DFT results

r2SCAN meta-GGA gives La2Pt2Cu (space group Immm) a dip position in the reflection spectrum of 480 nm and a reflectance at the dip of 43 %.

r2SCAN meta-GGA gives Ca₃YRh₈ (space group R3m) a dip position in the reflection spectrum of 420 nm and a reflectance at the dip of 54 %.

r2SCAN meta-GGA gives Ag₄TeS₄ (space group I4/m) a dip position in the reflection spectrum of 570 nm and a reflectance at the dip of 24 %.

r2SCAN meta-GGA gives Ba₂Zn₄Ga₃Sn (space group P4̄m2) a dip position in the reflection spectrum of 700 nm and a reflectance at the dip of 52 %.

r2SCAN meta-GGA gives Cr₄InGeC₂ (space group P6̄m2) a dip position in the reflection spectrum of 390 nm and a reflectance at the dip of 44 %.

r2SCAN meta-GGA predicts that Y₃Mg₂Au₃Zn (space group Amm2) has a dip position in the reflection spectrum of 720 nm and a reflectance at the dip of 54 %.

r2SCAN meta-GGA predicts that Cu₂PdTe₄ (space group Imma) has a dip position in the reflection spectrum of 620 nm and a reflectance at the dip of 58 %.

r2SCAN meta-GGA predicts that CaScNi2Ge2 (space group P-3m1) has a dip position in the reflection spectrum of 480 nm and a reflectance at the dip of 35 %.